Calculated properties

Crystal; Space group; Case; Method; Remark; Highest-frequency Γ mode without LO–TO splitting [cm^-1]
trigonal BaPBiO6; P312, No. 149; fixed BaVBiO6 cell; r²SCAN+D3(BJ)-ATM; without LO-TO splitting; 690
cubic SnNiNb; F-43m, No. 216; 3 GPa; HSE06 hybrid DFT; without LO-TO splitting; 231